First-principles data

Cu2GeO3 (space group Cc, monoclinic) by r2SCAN + SOC => r2SCAN band gap with spin-orbit coupling 0.32 eV
C12H12Br2CuN2 (space group C2/c) by r2SCAN+rVV10 shifted to the HSE06 gap => refractive index (589 nm, 25° from c) 1.64, RI at 589 nm (along b) 1.97, index of refraction at 589 nm along a principal axis tilted 43° from a 2.06
Sr2CaPd4In3 (space group P-4m2, tetragonal) by r2SCAN => Drude plasma energy ħΩ_p 4.13 eV, root-mean-square Fermi velocity 5.33 ×10⁵ m/s, interconnect figure of merit ρλ 16.1 ×10⁻¹⁶ Ω m², smallest intraband plasma frequency 3.86 eV, plasma frequency along the direction where it is highest 4.27 eV, product of resistivity and electron mean free path along the most favourable axis 14.8 ×10⁻¹⁶ Ω m²
Sr2Zn4GaSi3 (space group P-4m2, tetragonal) by r2SCAN => unscreened Drude plasma frequency ħω_p 4.46 eV, lowest principal unscreened plasma frequency 1.57 eV, ħω of the lowest plasmon 13.59 eV, solar-weighted absorptance of an optically thick sample 46 %, daylight transmission at 10 nm thickness 24 %, hyperbolic window width 0.16 eV
NaRhTeO6 (space group P-31c, trigonal) by HSE06 => calculated energy gap 1.2 eV
Fr2Ga3 (space group I4/mmm, tetragonal) by r2SCAN shifted to the HSE06 gap + SOC => no(589 nm) 4.19, c-axis refractive index at 589 nm 3.49
HfIrAuZn (space group I-4m2, tetragonal) by r2SCAN => average interband dielectric loss factor ε″ over the 800–2500 nm band 40
Au2ScO4 (space group C2/c) by r2SCAN => elastic stiffness C46 -8.0 GPa